Relaxed structures from a DFT study of the reaction GaCl3(g) → GaCl2* + Cl* (dissociative adsorption; GaCl2 goes to the Ge rest atom and Cl to the Ge adatom) at an adatom and the nearest rest atom (bare Ge and bare Ge) on clean Ge(111)-2×2 with adatoms

They can include metastable forms and reference structures, such as a clean host or a free molecule. Learned potentials proposed many of the starting structures, and made any amorphous part.

A slab (Cl3GaGe99H12), relaxed in r2SCAN+rVV10 with the first 36 atoms held:
115
Lattice="13.8573 0 0 6.9286 12.0007 0 0 0 27.5" pbc="T T F"
H 0 0 6
H 6.929 0 6
H 3.464 2 6
H 10.393 2 6
H 6.929 4 6
H 13.857 4 6
H 3.464 6 6
H 10.393 6 6
H 6.929 8.001 6
H 13.857 8.001 6
H 10.393 10.001 6
H 17.322 10.001 6
Ge 0 0 7.54
Ge 6.929 0 7.54
Ge 3.464 2 7.54
Ge 10.393 2 7.54
Ge 6.929 4 7.54
Ge 13.857 4 7.54
Ge 3.464 6 7.54
Ge 10.393 6 7.54
Ge 6.929 8.001 7.54
Ge 13.857 8.001 7.54
Ge 10.393 10.001 7.54
Ge 17.322 10.001 7.54
Ge 2.309 0 8.357
Ge 9.238 0 8.357
Ge 5.774 2 8.357
Ge 12.703 2 8.357
Ge 2.309 4 8.357
Ge 9.238 4 8.357
Ge 5.774 6 8.357
Ge 12.703 6 8.357
Ge 9.238 8.001 8.357
Ge 16.167 8.001 8.357
Ge 5.774 10.001 8.357
Ge 12.703 10.001 8.357
Ge 2.302 0.007 10.807
Ge 5.773 2 10.76
Ge 12.707 2.001 10.807
Ge 9.236 4.01 10.807
Ge 16.16 3.995 10.808
Ge 5.782 6.004 10.808
Ge 12.702 6.001 10.76
Ge 9.235 7.997 10.807
Ge 16.164 8.005 10.807
Ge 5.773 10.001 10.76
Ge 12.711 9.998 10.808
Ge 16.164 11.992 10.808
Ge 4.629 0.018 11.591
Ge 8.063 2 11.591
Ge 4.63 3.982 11.591
Ge 11.561 4.021 11.6
Ge 14.987 6.001 11.601
Ge 4.631 8.022 11.6
Ge 11.56 7.978 11.6
Ge 8.059 10 11.6
Ge 18.489 11.979 11.6
Ge 15.008 2 11.663
Ge 8.086 6.004 11.663
Ge 15.014 9.996 11.663
Ge 4.653 0.063 14.04
Ge 8.011 2.002 14.04
Ge 4.654 3.939 14.04
Ge 14.995 2.002 14.135
Ge 11.59 4.076 14.053
Ge 8.09 6.016 14.134
Ge 14.925 6.002 14.053
Ge 11.59 7.925 14.052
Ge 18.518 8.077 14.053
Ge 7.996 10.002 14.052
Ge 15.019 9.989 14.135
Ge 18.519 11.926 14.052
Ge 10.401 1.999 14.49
Ge 17.317 6.007 14.491
Ge 10.388 9.992 14.49
Ge 0.003 0.007 15.013
Ge 3.447 2 14.959
Ge 6.937 4.016 14.959
Ge 13.86 3.995 15.013
Ge 10.386 6.001 15.013
Ge 6.931 7.995 15.012
Ge 13.861 8.007 15.013
Ge 17.314 10 15.013
Ge 13.865 11.987 14.959
Ge 10.42 2.015 16.877
Ge 17.298 6.045 16.877
Ge 10.371 9.987 16.877
Ge 6.907 0.039 17.448
Ge 3.501 2.009 17.448
Ge 6.903 3.973 17.447
Ge 13.765 4.146 17.52
Ge 10.559 6.016 17.52
Ge 13.775 7.858 17.52
Ge 6.85 8.154 17.52
Ge 17.487 10.002 17.52
Ge 20.69 11.865 17.519
Ge 9.319 0.105 18.047
Ge 16.209 4.128 18.046
Ge 5.644 6.028 18.047
Ge 12.573 9.983 18.048
Ge 12.594 2.005 18.069
Ge 9.316 3.912 18.051
Ge 16.215 7.918 18.075
Ge 9.29 8.099 18.068
Ge 9.277 11.889 18.051
Ge 5.772 2.004 18.312
Ge 12.701 6.003 18.773
Ge 19.63 10.004 18.773
Ge 10.304 2.005 19.515
Ge 3.506 5.929 19.516
Ge 10.433 10.08 19.515
Ga 5.773 2.004 20.747
Cl 4.737 0.21 21.511
Cl 7.844 2.003 21.512
Cl 4.737 3.797 21.513
